Computed values

[r²SCAN] Mg2In (Pmmn): electron occupation of the 5s subshell per indium atom = 1.6, barycentre of the filled part of the In 5s band referenced to the Fermi energy = -5.77 eV, electron occupation of the 5p subshell per indium atom = 3.4, barycentre of the filled part of the In 5p band referenced to the Fermi energy = -2.67 eV